Compound, Space group, System, Method, Work function [eV], observed
orthorhombic Cu2GeSe3(100), -, slab thickness = 6.0 Å, DFT-PBEsol, 5.13, -
HfS2, -, "neutral S vacancy in a sheet, 36-atom cell", DFT-PBEsol, 5.07, -
MgTiAgTl(110), F-43m, slab thickness = 9.6 Å, DFT-PBE, 4.09, -
CaSi, -, "(100) film, about 11 Å thick, with Ba for the outermost Ca", DFT-r2SCAN, 2.89, -
ordered W0.4Mo0.6(010), Fmmm, slab thickness = 8.9 Å, DFT-PBEsol, 4.83, -
Si2CGe(11-20), R3m, slab thickness = 6.8 Å, DFT-r2SCAN, 4.61, -
orthorhombic PtSi(010), -, slab thickness = 7.2 Å, DFT-PBEsol, 4.95, PtSi (Pnma): work function 4.97 eV
NaCl-type InTe(110), -, slab thickness = 13.1 Å, DFT (LDA), 4.45, -